{"formula": "HCOOH* → HCOO* + H* on Ir(111) at a MeCp precoverage of 1.9 nm⁻²", "case": "in-plane cell area 1.61 nm²", "xc": "harmonic transition-state theory on optB88-vdW//rev-vdW-DF2", "remark": "the same calculation in rev-vdW-DF2 missed its lab check on clean surfaces' barriers", "log10(k_1/s⁻¹), forward step, T = 200 °C": 12.3, "log10(k_1/s⁻¹), forward step, T = 300 °C": 12.3, "log10(k_1/s⁻¹), forward step, T = 400 °C": 12.4, "log10 of the reverse rate constant in s⁻¹ at 300 °C, per site at unit coverages": 7.1}
{"formula": "CHCCH* → CHC* + CH* over NiSi(111) terminated by Ni and Si, O precoverage 13.0 nm⁻²", "case": "in-plane cell area 1.16 nm²", "xc": "harmonic transition-state theory on optB88-vdW//rev-vdW-DF2", "remark": "the same calculation in rev-vdW-DF2 missed its lab check on clean surfaces' barriers; the surface itself rearranges; the layer rearranges into a lower form than its reference; the layer has a lower arrangement that the search missed; the barrier may be too high, as the path starts above the reactants' lowest state; counts from the reactant's rearranged layer; the top may be too high, as its layer is in a higher form than the reactant's; may include a further rebuilding of the surface", "log10(k_1/s⁻¹), forward step, T = 200 °C": -12.1, "log10(k_1/s⁻¹), forward step, T = 300 °C": -7.7, "log10(k_1/s⁻¹), forward step, T = 400 °C": -4.5}
{"formula": "reaction SiH2Cl2* → SiH2Cl* + Cl* on Si-terminated IrSi(011) (axes b < a < c) precovered with 2.5 CH2CHCH2 per nm²", "case": "in-plane cell area 1.57 nm²", "xc": "harmonic transition-state theory on optB88-vdW//rev-vdW-DF2", "remark": "the same calculation in rev-vdW-DF2 missed its lab check on clean surfaces' barriers; DFT didn't follow the whole path", "log10(k_1/s⁻¹), forward step, T = 200 °C": 5.8, "log10(k_1/s⁻¹), forward step, T = 300 °C": 6.7, "log10(k_1/s⁻¹), forward step, T = 400 °C": 7.4, "log10 of the reverse rate constant in s⁻¹ at 300 °C, per site at unit coverages": -5.6, "log10 of the reactive sticking probability at 300 °C, assuming no blocking by the layer": -5.1}
{"formula": "reaction TiCpCl3* + H* → TiCpCl2* + HCl* on N/Ti-terminated TiN(100)", "xc": "harmonic transition-state theory on r²SCAN+rVV10//rev-vdW-DF2", "remark": "the same calculation in rev-vdW-DF2 missed its lab check on barriers; an adsorbed state has a lower form, perhaps behind a barrier; only an estimate, as no saddle converged; a reactant or product has no intact minimum", "log10 of the forward rate constant in site⁻¹ s⁻¹ at 200 °C and unit coverages": 2.5, "log10 of the forward rate constant in site⁻¹ s⁻¹ at 300 °C and unit coverages": 4.2, "log10 of the forward rate constant in site⁻¹ s⁻¹ at 400 °C and unit coverages": 5.4}
{"formula": "the reaction AlCl3I* → AlCl2I* + Cl* on Al/Cu-terminated θ-CuAl2(101)", "xc": "harmonic transition-state theory on rev-vdW-DF2", "remark": "this method missed its lab check on barriers", "log10(k_1/s⁻¹), forward step, T = 200 °C": 12.4, "log10(k_1/s⁻¹), forward step, T = 300 °C": 12.4, "log10(k_1/s⁻¹), forward step, T = 400 °C": 12.4, "log10 of the reverse rate constant in s⁻¹ at 300 °C, per site at unit coverages": 7.6}
{"formula": "surface reaction SiHF(a) → SiH(a) + F(a) on the Si termination of HfSi(210) (unit cell axes b < c < a)", "xc": "harmonic transition-state theory on optB88-vdW//rev-vdW-DF2", "remark": "the same calculation in rev-vdW-DF2 missed its lab check on barriers", "log10(k_1/s⁻¹), forward step, T = 200 °C": 11.5, "log10(k_1/s⁻¹), forward step, T = 300 °C": 11.7, "log10(k_1/s⁻¹), forward step, T = 400 °C": 11.9, "log10 of the reverse rate constant in s⁻¹ at 300 °C, per site at unit coverages": 9.1}
{"formula": "dissociation of adsorbed RuCl2(CO)3 to adsorbed RuCl2(CO)2 and CO on the Ru(0001) surface with CH3 preadsorbed at a coverage of 3.9 nm⁻²", "case": "in-plane cell area 1.02 nm²", "xc": "harmonic transition-state theory on r²SCAN+rVV10//rev-vdW-DF2", "remark": "the same calculation in rev-vdW-DF2 missed its lab check on clean surfaces' barriers; it may split as it lands; may be too fast, as any rise to the separated fragments isn't counted", "log10(k_1/s⁻¹), forward step, T = 200 °C": 10.3, "log10(k_1/s⁻¹), forward step, T = 300 °C": 10.7, "log10(k_1/s⁻¹), forward step, T = 400 °C": 10.9}
{"formula": "elementary step SiCl4* → SiCl3* + Cl* on the Si termination of TaSi2(10-12) at 15.7 nm⁻² F precoverage", "case": "in-plane cell area 1.53 nm²", "xc": "harmonic transition-state theory on rev-vdW-DF2", "remark": "this method missed its lab check on clean surfaces' barriers; the surface itself rearranges; the layer rearranges into a lower form than its reference; the layer has a lower arrangement that the search missed; the barrier may be far too high, as the path may not begin at the reactant's lowest pose; counts from the reactant's rearranged layer; the top may be too high, as its layer is in a higher form than the reactant's; the search may have missed a lower arrangement of the layer; may include a further rebuilding of the surface; may be too fast, as any rise to the separated fragments isn't counted", "log10(k_1/s⁻¹), forward step, T = 200 °C": -10.1, "log10(k_1/s⁻¹), forward step, T = 300 °C": -6.3, "log10(k_1/s⁻¹), forward step, T = 400 °C": -3.6}
{"formula": "surface step Ni(CH2CHCH2)* + H* → Ni* + CH3CHCH2* over Al-terminated NiAl(100)", "xc": "harmonic transition-state theory on optB88-vdW//rev-vdW-DF2", "remark": "the same calculation in rev-vdW-DF2 missed its lab check on barriers; a lower minimum lies just before the saddle", "log10 of the forward rate constant in site⁻¹ s⁻¹ at 200 °C and unit coverages": -0.9, "log10 of the forward rate constant in site⁻¹ s⁻¹ at 300 °C and unit coverages": 1.5, "log10 of the forward rate constant in site⁻¹ s⁻¹ at 400 °C and unit coverages": 3.2}
{"formula": "surface reaction CH3CH2I_ads → CH3CHI_ads + H_ads on single-crystal W(110)", "xc": "harmonic transition-state theory on RPBE//rev-vdW-DF2", "remark": "the path may rise further; only an estimate, as no saddle converged; a reactant or product has no intact minimum; further bonds break past the saddle", "log10(k_1/s⁻¹), forward step, T = 200 °C": 10.1, "log10(k_1/s⁻¹), forward step, T = 300 °C": 10.4, "log10(k_1/s⁻¹), forward step, T = 400 °C": 10.6, "log10 of the reactive sticking coefficient at 300 °C": -1.6}
{"formula": "SiH3Cl* scission to SiH3* + Cl* over Ni-terminated δ-phase Ni2Si (100) (lattice axes b < a < c) carrying 2.9 preadsorbed CH2CHCH2 per nm²", "case": "in-plane cell area 1.05 nm²", "xc": "harmonic transition-state theory on RPBE//rev-vdW-DF2", "remark": "the layer rearranges into a higher form than its reference, and a lower one may exist; the barrier may be too high, as the path starts above the reactants' lowest state; the barrier may be too low, as DFT didn't follow the whole path", "log10(k_1/s⁻¹), forward step, T = 200 °C": -0.3, "log10(k_1/s⁻¹), forward step, T = 300 °C": 1.9, "log10(k_1/s⁻¹), forward step, T = 400 °C": 3.5, "log10 of the reverse rate constant in s⁻¹ at 300 °C, per site at unit coverages": 1.7}
{"formula": "reaction MoO2(acac)2* → MoO2(CH3C(O)CHC(CH2)O)(acac)* + H* on Mo(321) precovered with 1.2 acac per nm²", "case": "1.67 nm² cell, acac: acetylacetonate", "xc": "harmonic transition-state theory on rev-vdW-DF2", "remark": "this method missed its lab check on clean surfaces' barriers; may be too fast, as any rise to the separated fragments isn't counted", "log10(k_1/s⁻¹), forward step, T = 200 °C": 3.9, "log10(k_1/s⁻¹), forward step, T = 300 °C": 5.5, "log10(k_1/s⁻¹), forward step, T = 400 °C": 6.6, "log10 of the reactive sticking probability at 300 °C, assuming no blocking by the layer": 0.0}
{"formula": "c-[CCH2CHCHCCH2CHCH]* + O* → c-[CCH2CHCHCCHCHCH]* + OH* on Rh(100)", "xc": "harmonic transition-state theory on rev-vdW-DF2", "remark": "this method missed its lab check on barriers; a lower path, on which other bonds change too, may exist", "log10 of the forward rate constant in site⁻¹ s⁻¹ at 200 °C and unit coverages": 3.0, "log10 of the forward rate constant in site⁻¹ s⁻¹ at 300 °C and unit coverages": 4.7, "log10 of the forward rate constant in site⁻¹ s⁻¹ at 400 °C and unit coverages": 5.9, "log10 of the reverse rate constant in s⁻¹ at 300 °C, per site at unit coverages": 3.5}
{"formula": "fragmentation of adsorbed WO2 into adsorbed WO and one oxygen adatom on the Si-terminated (112) face of tetragonal WSi2 with silicon predeposited at an areal density of 16.9 atoms/nm²", "case": "in-plane cell area 1.24 nm²", "xc": "harmonic transition-state theory on r²SCAN+rVV10//rev-vdW-DF2", "remark": "the same calculation in rev-vdW-DF2 missed its lab check on clean surfaces' barriers; the surface itself rearranges; an adsorbed state may be short-lived; the layer has a lower arrangement that the search missed", "log10(k_1/s⁻¹), forward step, T = 200 °C": 12.3, "log10(k_1/s⁻¹), forward step, T = 300 °C": 12.4, "log10(k_1/s⁻¹), forward step, T = 400 °C": 12.4}
{"formula": "reaction SiH4* + I* → SiH3* + HI* on Mo/Si-terminated tetragonal MoSi2(110)", "xc": "harmonic transition-state theory on RPBE//rev-vdW-DF2", "log10 of the forward rate constant in site⁻¹ s⁻¹ at 200 °C and unit coverages": -3.5, "log10 of the forward rate constant in site⁻¹ s⁻¹ at 300 °C and unit coverages": -0.7, "log10 of the forward rate constant in site⁻¹ s⁻¹ at 400 °C and unit coverages": 1.3, "log10 of the reverse rate constant in s⁻¹ at 300 °C, per site at unit coverages": 9.2}
{"formula": "CH3N(CH3)CH2C(CH3)O* → CH3N(CH3)CHC(CH3)O* + H* step on the (001) face of Al/Cu-terminated η2-CuAl, indexed with b < c < a", "xc": "harmonic transition-state theory on optB88-vdW//rev-vdW-DF2", "remark": "the same calculation in rev-vdW-DF2 missed its lab check on barriers; a much lower path may exist", "log10(k_1/s⁻¹), forward step, T = 200 °C": 1.3, "log10(k_1/s⁻¹), forward step, T = 300 °C": 3.6, "log10(k_1/s⁻¹), forward step, T = 400 °C": 5.2, "log10 of the reverse rate constant in s⁻¹ at 300 °C, per site at unit coverages": 3.7, "log10 of the reactive sticking coefficient at 300 °C": 0.0}
{"formula": "the reaction SiH3CH3* → CH3* + SiH3* on Si-terminated NbSi2(10-12) precovered with 9.1 Cl per nm²", "case": "1.53 nm² cell", "xc": "harmonic transition-state theory on rev-vdW-DF2", "remark": "this method missed its lab check on clean surfaces' barriers; the surface itself rearranges; an adsorbed state may be short-lived; the layer has a lower arrangement that the search missed; the layer rearranges into a lower form than its reference; the search may have missed a lower arrangement of the layer; may include a further rebuilding of the surface; only an estimate, as no saddle converged", "log10(k_1/s⁻¹), forward step, T = 200 °C": -4.8, "log10(k_1/s⁻¹), forward step, T = 300 °C": -2.3, "log10(k_1/s⁻¹), forward step, T = 400 °C": -0.6}
{"formula": "*SiI3 → *SiI2 + *I on Mo5Si3(110) (Si-terminated)", "xc": "harmonic transition-state theory on r²SCAN+rVV10//rev-vdW-DF2", "remark": "the same calculation in rev-vdW-DF2 missed its lab check on barriers; the barrier may be too low, as DFT didn't follow the whole path; the saddle is mainly another motion than the bond's breaking", "log10(k_1/s⁻¹), forward step, T = 200 °C": 11.9, "log10(k_1/s⁻¹), forward step, T = 300 °C": 12.0, "log10(k_1/s⁻¹), forward step, T = 400 °C": 12.1, "log10 of the reverse rate constant in s⁻¹ at 300 °C, per site at unit coverages": 2.1}
{"formula": "the reaction CH3N* → CH3* + N* on Al-terminated Ni2Al3(10-11)", "xc": "harmonic transition-state theory on r²SCAN+rVV10//rev-vdW-DF2", "remark": "the same calculation in rev-vdW-DF2 missed its lab check on barriers", "log10(k_1/s⁻¹), forward step, T = 200 °C": -1.1, "log10(k_1/s⁻¹), forward step, T = 300 °C": 1.6, "log10(k_1/s⁻¹), forward step, T = 400 °C": 3.5, "log10 of the reverse rate constant in s⁻¹ at 300 °C, per site at unit coverages": -11.9}
{"formula": "the reaction Co(tmeda)Cl2* → Co(CH3N(CH2)CH2CH2N(CH3)CH3)Cl2* + H* on Co/Si-terminated CoSi(100) precovered with 3.8 I per nm²", "case": "1.56 nm² cell, tmeda: tetramethylethylenediamine", "xc": "harmonic transition-state theory on r²SCAN+rVV10//rev-vdW-DF2", "remark": "the same calculation in rev-vdW-DF2 missed its lab check on clean surfaces' barriers; the energy of spin polarization is rev-vdW-DF2's; the search may have missed a lower arrangement of the layer; the slab's lower magnetic state isn't used; may be too fast, as any rise to the separated fragments isn't counted; may be off by tenths of an eV, from the treatment of spin", "log10(k_1/s⁻¹), forward step, T = 200 °C": -1.3, "log10(k_1/s⁻¹), forward step, T = 300 °C": 1.0, "log10(k_1/s⁻¹), forward step, T = 400 °C": 2.6}
{"formula": "the reaction Zr(CH3C(CH2)CH3)I3* → ZrI3* + CH3C(CH2)CH3* on Al-terminated D023-ZrAl3(110)", "xc": "harmonic transition-state theory on RPBE//rev-vdW-DF2", "remark": "only an estimate, as no saddle converged", "log10(k_1/s⁻¹), forward step, T = 200 °C": 9.3, "log10(k_1/s⁻¹), forward step, T = 300 °C": 10.3, "log10(k_1/s⁻¹), forward step, T = 400 °C": 11.0, "log10 of the reverse rate constant in s⁻¹ at 300 °C, per site at unit coverages": 8.6}
{"formula": "adsorbed Ta(N(CH3)2)4(NH3) → adsorbed Ta(N(CH3)2)4(NH2) + adsorbed H on an N-terminated ε-TaN(10-11) slab", "xc": "harmonic transition-state theory on RPBE//rev-vdW-DF2", "log10(k_1/s⁻¹), forward step, T = 200 °C": 10.3, "log10(k_1/s⁻¹), forward step, T = 300 °C": 10.8, "log10(k_1/s⁻¹), forward step, T = 400 °C": 11.1, "log10 of the reverse rate constant in s⁻¹ at 300 °C, per site at unit coverages": -4.0}
{"formula": "reaction Hf(HN(CH3)2)(N(CH3)2)3(NH)* → Hf(N(CH3)2)3(NH)* + HN(CH3)2* on Hf/N-terminated HfN(100)", "xc": "harmonic transition-state theory on RPBE//rev-vdW-DF2", "remark": "no saddle was found on the path", "log10(k_1/s⁻¹), forward step, T = 200 °C": 11.8, "log10(k_1/s⁻¹), forward step, T = 300 °C": 12.2, "log10(k_1/s⁻¹), forward step, T = 400 °C": 12.5, "log10 of the reverse rate constant in s⁻¹ at 300 °C, per site at unit coverages": 1.1}
{"formula": "reaction Ru(C6H6)* → Ru(cyclo[CCHCHCHCHCH])* + H* on Al/Ru-terminated RuAl(110)", "xc": "harmonic transition-state theory on optB88-vdW//rev-vdW-DF2", "remark": "the same calculation in rev-vdW-DF2 missed its lab check on barriers", "log10(k_1/s⁻¹), forward step, T = 200 °C": 3.7, "log10(k_1/s⁻¹), forward step, T = 300 °C": 5.2, "log10(k_1/s⁻¹), forward step, T = 400 °C": 6.3}